Calculated properties

According to WC, ZrMoSi in I4/mmm, no. 139 has an enthalpy of formation of -0.69 eV atom⁻¹.
At the r2SCAN+SOC level, Ag9Zn in Pmmm, no. 47 shows an enthalpy of formation of 0.00 eV atom⁻¹.